According to r²SCAN+rVV10, Pt3Rh3Al2 (space group Pmmm) has an electronic density of states near the Fermi level (within about 0.2 eV) of 0.634 states/eV per atom. According to GAM, BaCuSi2 (space group Cmcm) has an electronic density of states near the Fermi level (within about 0.2 eV) of 0.423 states/eV per atom. According to LDA+SOC, neptunium diarsenide (space group P4/nmm) has an electronic density of states near the Fermi level (within about 0.2 eV) of 1.536 states/eV per atom, a maximum site-projected spin moment of 2.211 Bohr magnetons and a largest magnitude of the atomic orbital moment μ_L of 2.762 Bohr magnetons. In the lab, it shows an ordered moment of 1.45 μB (single crystal, for Np, ferromagnetic phase below 18 K, moments along c, neutron diffraction). According to r²SCAN+rVV10, HgMgSe2 (space group Pmmn) has an electronic density of states near the Fermi level (within about 0.2 eV) of 0.144 states/eV per atom.